First-principles data

| formula | space group | functional | remark | energy relative to the I-42d structure [meV/atom] |
|---|---|---|---|---|
| InAlN2 | P3m1 | PET-OMAD-S (machine-learned potential) | - | 86.05 |
| AgInS2 | R-3m | PET-OMat-S (machine-learned potential) | - | 90.75 |
| stishovite (SiO2) | - | WC | - | -64.15 |
| CuPt-ordered CuGaS2 | - | revPBE+D3(BJ) | - | 134.5 |
| AgGaO2 | R3m | revPBE+D3(BJ) | doubtful: it includes the strain energy of another functional's geometry | -46.91 |
| ZnGeAs2 | R3m | r²SCAN+D3(BJ) | doubtful: it includes the strain energy of another functional's geometry | 72.98 |
| SiS2 | P4_2/nmc | DFT (r2SCAN) | doubtful: it includes the strain energy of another functional's geometry | 51.93 |
| CuInS2 | R3m | PET-MAD-S 1.6+D3(BJ) (machine-learned potential) | - | 64.95 |